DFT results

## rhombohedral IrO3 (iridium oxide) in R-3c
r2SCAN+rVV10 results
ρ: 9.53 g/cm³
formation energy with respect to competing phases: 103 meV/atom
cohesive energy: 4.69 eV atom⁻¹
electronic DOS g(EF): 0.43 per eV per atom

## tetragonal Mn4AuAl intermetallic in P4/mmm
r2SCAN results
net magnetization: 0.00 Bohr magnetons per atom

## Ba2NiF6 in P-3m1
PBE results
calculated VBM–CBM gap: 1.91 eV

## orthorhombic MnPdF4 (manganese palladium fluoride) in Pnc2
r2SCAN+U results
net magnetization: 0.00 Bohr magnetons per atom

## KLi2PS4 in I-42m
HSE06 results
calculated VBM–CBM gap: 3.47 eV

## orthorhombic CsAuTeO5 in Cmcm
r2SCAN results
calculated VBM–CBM gap: 1.96 eV

## rhombohedral CeCo12B6 (cerium cobalt boride) in R-3m
r2SCAN results
site magnetic moment (max.): 1.36 μB
saturation magnetization: 0.55 T
absolute DOS spin polarization at EF: 20 %
expt.: saturation moment per atom 0.24 μB (4 K, at 2 T)

## rhombohedral YMg2Cr3S8 (yttrium magnesium chromium sulfide) in R-3m
r2SCAN results
V/N: 20.2 Å3/atom

## tetragonal KCo2As2 (potassium cobalt arsenide) in I4/mmm
r2SCAN+rVV10 results
V/N: 18.7 Å3/atom

## orthorhombic AuMo2S4Br in Pmm2
r2SCAN results
formation enthalpy: -0.76 eV atom⁻¹

## BeSiP2 in I-42d
r2SCAN results
net magnetization: 0.00 Bohr magnetons per atom

## orthorhombic Re2Ni2BeSi (rhenium nickel beryllium silicide) in Cmcm
r2SCAN results
formation enthalpy: -0.39 eV atom⁻¹